crystal & space group & functional & remark & result & measured \\
\hline
ceria (CeO2) & Fm-3m & PBE+D3 & - & highest phonon frequency as q → 0 including the nonanalytic term 522 cm^-1; wavenumber of the LO mode at the zone centre 522 cm^-1 & zone-centre LO phonon 585 cm⁻¹ (F1u mode) \\
V2AlC MAX phase & P63/mmc & DFT-PBE & the same as without the splitting, since it is a metal in PBE & highest phonon frequency as q → 0 including the nonanalytic term 696 cm^-1 & - \\
pyrochlore Y2Ti2O7 & Fd-3m & BLYP & - & highest phonon frequency as q → 0 including the nonanalytic term 734 cm^-1 & - \\
zircon-type ScPO4 & - & DFT (LDA) & - & highest phonon frequency as q → 0 including the nonanalytic term 1204 cm^-1 & - \\
K3SbS4 & Cmc21 & r²SCAN+rVV10 & - & highest phonon frequency as q → 0 including the nonanalytic term 388 cm^-1 & - \\
Li3NiCoMnO6 & C2 & RPBE & - & highest phonon frequency as q → 0 including the nonanalytic term 600 cm^-1 & - \\
corundum-type Mg4Ta2O9 & - & DFT-PBEsol & - & highest phonon frequency as q → 0 including the nonanalytic term 801 cm^-1 & - \\
rock-salt AgBr & - & HSEsol & - & highest phonon frequency as q → 0 including the nonanalytic term 130 cm^-1; wavenumber of the LO mode at the zone centre 130 cm^-1 & zone-centre LO phonon 138 cm⁻¹ (NaCl type) \\
fluorite CdF2 & - & HSEsol & - & highest phonon frequency as q → 0 including the nonanalytic term 395 cm^-1; wavenumber of the LO mode at the zone centre 395 cm^-1 & zone-centre LO phonon 404 cm⁻¹ (fluorite, 298 K) \\
KNb3O8 & Cmcm & r²SCAN+D3 & - & highest phonon frequency as q → 0 including the nonanalytic term 1007 cm^-1 & - \\
rock-salt EuTe & - & DFT-PBEsol & the same as without the splitting, since it is a metal in PBEsol & highest phonon frequency as q → 0 including the nonanalytic term 123 cm^-1 & EuTe (phase not stated): zone-centre LO phonon 145 cm⁻¹ (1.8 K, resonant Raman scattering) \\
SrFe2As2 & I4/mmm & r²SCAN+D3 & the same as without the splitting, since it is a metal in r²SCAN+D3 & highest phonon frequency as q → 0 including the nonanalytic term 264 cm^-1 & - \\
magnetite (Fe3O4) & Fd-3m & DFT-PBE & the same as without the splitting, since it is a metal in PBE & highest phonon frequency as q → 0 including the nonanalytic term 599 cm^-1 & - \\
cubic perovskite BaZrO3 & - & BLYP & - & highest phonon frequency as q → 0 including the nonanalytic term 644 cm^-1 & - \\
osbornite (TiN) & - & MS2 & the same as without the splitting, since it is a metal in MS2 & highest phonon frequency as q → 0 including the nonanalytic term 546 cm^-1 & - \\
calcite-type FeBO3 & R-3c & B3LYP & - & highest phonon frequency as q → 0 including the nonanalytic term 1358 cm^-1 & - \\
Sn4As3 & R-3m & r²SCAN+rVV10 & the same as without the splitting, since it is a metal in r²SCAN+rVV10 & highest phonon frequency as q → 0 including the nonanalytic term 172 cm^-1 & - \\
perovskite KCuF3 & I4/mcm & RPBE & - & highest phonon frequency as q → 0 including the nonanalytic term 490 cm^-1 & - \\
bismuthinite (Bi2S3) & Pnma & BLYP & it relaxed far from the starting structure & highest phonon frequency as q → 0 including the nonanalytic term 285 cm^-1 & - \\
CsCl-type CsI & Pm-3m & PBE+D3 & - & highest phonon frequency as q → 0 including the nonanalytic term 86.7 cm^-1; wavenumber of the LO mode at the zone centre 86.7 cm^-1 & zone-centre LO phonon 85 cm⁻¹ (CsCl type, infrared reflectivity oscillator fit) \\
fluorite-type SrCl2 & Fm-3m & r²SCAN+rVV10 & - & highest phonon frequency as q → 0 including the nonanalytic term 231 cm^-1; wavenumber of the LO mode at the zone centre 231 cm^-1 & zone-centre LO phonon 228 cm⁻¹ (fluorite, single crystal, infrared) \\
BaFe12O19 & P63/mmc & r²SCAN+U & with HSE06's ε∞ & highest phonon frequency as q → 0 including the nonanalytic term 717 cm^-1 & - \\
scheelite-type SrMoO4 & - & PBE0 & - & highest phonon frequency as q → 0 including the nonanalytic term 943 cm^-1 & - \\
tetragonal AgGaS2 & - & DFT-PBEsol & - & highest phonon frequency as q → 0 including the nonanalytic term 380 cm^-1 & - \\